According to DFT-PBEsol, wurtzite-structure AlN with 27.1% of its cation sites occupied by Sc ((0001) epitaxial film, biaxial strain of 0%, alloy modelled by one Al35Sc13N48 SQS, spatially uniform P reversal passing through hexagonal BN-like layers) has a spontaneous polarization Ps (half the switched charge along c) of 114.7 μC/cm².
At the HSE06 band edges on the r2SCAN+rVV10 line-up level, the TaN/Al0.75Sc0.25N/TaN stack in short circuit ((0001)-oriented wurtzite film, N-terminated (111) electrodes) (single-domain film of 8 cation layers, zigzag-chain ordering of the minority cation, abrupt interfaces, rocksalt TaN coherently strained to the film) (remark: this method missed its lab check; an electrode reconstructed) shows an electron Schottky barrier height with polarization pointing away from the interface of 2.08 eV, an electron barrier Φe at the interface with positive bound polarization charge of 2.54 eV, a hole injection barrier at the electrode from which the polarization points away of 3.09 eV and a p-type Schottky barrier with polarisation pointing towards the interface of 2.63 eV.
At the r2SCAN+rVV10//rev-vdW-DF2 level, cyclo[CH2CH2CH2CHCH] adsorbed on Sc/Si-terminated ScSi(010) (axes c < a < b) (remark: the same calculation in rev-vdW-DF2 missed its lab check on binding energies; the program warned about an electronic state) shows a harmonic free energy of adsorption at 10 Pa and 200 °C of 0.31 eV, a harmonic free energy of adsorption at 10 Pa and 300 °C of 0.57 eV and a harmonic free energy of adsorption at 10 Pa and 400 °C of 0.83 eV.
According to ωB97M-V//ωB97X-D3(BJ), the gas-phase dissociative electron attachment e⁻ + ZnEt(NiPr2) → Zn(NiPr2) + C2H5⁻ (remark: not checked against measurements) has a thermochemical threshold Eth(0 K) of 3.28 eV.
According to DFT-PBEsol, perovskite CaTiO3:Y,Al (1 Y_Ca + 1 Al_Ti per 8 f.u.) (a single unstressed quasi-random cell) (remark: not checked against measurements) has an energy of formation from the perovskites, 0.875 CaTiO3 + 0.125 YAlO3 of 20.0 meV per formula unit.
At the optB88-vdW//rev-vdW-DF2 level, N adlayer on γ-TiAl (110), Al termination (1.37 nm² surface supercell) (remark: not checked against measurements; the surface itself rearranges; lies above a mixture of thinner and denser layers in rev-vdW-DF2; may be far too high, as forms that rebuild the surface were set aside) shows an average formation energy per adsorbate at a coverage of 11.0 nm⁻², relative to gas-phase N2 of -1.83 eV, an average formation energy per adsorbate at a coverage of 11.7 nm⁻², relative to gas-phase N2 of -1.84 eV and an average formation energy per adsorbate at a coverage of 13.9 nm⁻², relative to gas-phase N2 of -1.86 eV.
According to LAK on r2SCAN geometries, a Ga atom (bonded to 4 O; 3.48 Å from the defect) at an O vacancy holding one H (charge +1; as H on metal; the missing O was bonded to 2 In and 1 Ga; nearest metals Ga at 2.0 Å, In at 2.1 Å, In at 2.7 Å, Ga at 3.0 Å and Zn at 3.3 Å) in a-InGaZnO4 at a low density of 5.53 g/cm³ (remark: such values missed their lab check; a learned potential made the glass) has a ⁷¹Ga NMR quadrupolar coupling parameter C_Q of 21.9 MHz.
According to rev-vdW-DF2 with HSE06 band edges, a W_Hf center in 1T-hafnium(IV) sulfide (atoms exchanged with reservoirs of the pure elements) (remark: not checked against measurements) has a defect formation energy at mid-gap of 4.20 eV and a q minimizing the formation energy E_f(q) at EF = Eg/2 above the VBM of 1 e.
According to r2SCAN+rVV10, the reaction GeH3* → GeH2* + H* (decomposition of an adsorbed fragment; the group's H moves to a surface Ge atom that is bonded to its site, and its Ge atom bonds to a surface Ge atom that is bonded to its site) at neighbouring atoms of two dimers in one row (Ge-GeH3 and Ge-H) on otherwise uncovered germanium (001) surface with 2×1 periodicity (surface cell area 2.56 nm²) (remark: this method missed its lab check on barriers; a state with two lone dangling bonds may have a lower, spin-polarized form) has a forward activation energy of 0.46 eV and an activation energy for the back reaction of 0.53 eV.
At the transition-state theory on HSE06-D3(BJ)//r2SCAN+rVV10 level, the reaction O-H* + Ru(tmm)(CO)3 → O-Ru(CO)3(tmm·H)* (Ru(tmm)(CO)3 = tricarbonyl(trimethylenemethane)ruthenium) at a full inhibitor layer of (dimethylamino)trimethylsilane (bound by SiMe3(NMe2) + H* → SiC3H9* + C2H7N; 2.7 per nm²) on amorphous MoO3 with 4.1 × 10¹⁴ OH/cm² (model of Mo native oxide) (at a gas pressure of 10 Pa, in a 1.46 nm² simulation cell) (remark: not checked against measurements; a higher saddle may lie on the way; a surface atom is drawn up, over an unknown barrier; an unconfirmed saddle; one patch of a glass that a learned potential made; with estimated vibrations) shows an activation energy for reaction out of the adsorbed state from the Arrhenius equation at 250 °C of 1.68 eV, a log10 of the rate constant from the adsorbed state in s⁻¹ at 250 °C of -3.0, a decadic logarithm of the reverse reaction rate constant, k in s⁻¹, at 250 °C of 3.1 and a log₁₀ of the forward reaction rate per surface site (s⁻¹) at 250 °C, back reaction ignored of -12.5.
At the ωB97M-V//r2SCAN+rVV10 level, the reaction N-H* + Ru(EtCp)2 → N-Ru(EtCp)* + EtCpH (Ru(EtCp)2 = bis(ethylcyclopentadienyl)ruthenium) at a full inhibitor layer of butylamine (bound by BuNH2 → C4H11N*; 1.7 per nm²), less one molecule per cell, on amorphous Si3N4, surface groups: 4.3 NH2/nm² + 4.3 NH/nm² (1.16 nm² surface unit cell) (remark: not checked against measurements; its edge-sharing tetrahedra may be unusually reactive; one patch of a glass that a learned potential made; the slab has a lower form) shows an E(adsorbed products) − E(separated reactants) of 1.37 eV.
At the harmonic transition-state theory on optB88-vdW//rev-vdW-DF2 level, the dissociation step c-CH(SiI)CHCHCHCH(ad) → c-C5H5(ad) + SiI(ad) on the Si-terminated (011) facet of IrSi (axis convention b < a < c) (remark: the same calculation in rev-vdW-DF2 missed its lab check on barriers; an adsorbate has partly split; no saddle, as the path falls straight to the products; further bonds break past the saddle) shows a log₁₀(k_−1/s⁻¹), reverse step, per site with θ = 1 for each reacting adsorbate, T = 300 °C of 11.1.
According to rev-vdW-DF2, CH2NHC* → CH2NC* + H* on the Si-terminated CoSi2(111) surface (remark: this method missed its lab check) has a forward barrier Ea,fwd, referenced to the adsorbed reactant of 1.35 eV.
According to PW6B95-D3(BJ)//ωB97X-D3(BJ) (ωB97X-V for some structures), the gas-phase reaction MoO2Br2 + SiH(NH2)3 → MoH(O)(OSi(NH2)3)Br2 (second reactant: a molecular model of a hydride on nitride; surface modeled: silicon nitride) (remark: not checked against measurements; another of the model's groups binds in the highest saddle, which may lie too low) has an enthalpic barrier at 298 K from infinitely separated reactants along the singlet reaction path of 6.7 kJ mol⁻¹.
At the r2SCAN+rVV10 level, the reaction GaMe3 → GaMe2* + Me* (dissociative adsorption) on bare Si(100), with buckled dimers (p(2×2)) (1.18 nm² surface cell) (remark: not checked against measurements) shows a reactant adsorption energy (negative if bound) of -0.55 eV and a ΔE from reactants at infinite separation to product of -2.95 eV.
At the DFT (r2SCAN) level, Cl/RhAl(110), CsCl-type substrate, Cl coverage of 4.0 atoms/nm² after random deposition and anneal (2-sample average, 100 Å² lateral cell) (remark: not checked against measurements; a wider cell would probably scatter more) shows a k∥-conserving fraction of electron reflection of 0.77 and an interband share of electron reflection of 0.17.